Simulation summary

With HSE06+D3(BJ), we obtain for ZrSPo in Pnma (uniaxially strained by +3% along [100], zero transverse strain) a computed band gap of 0.0 eV.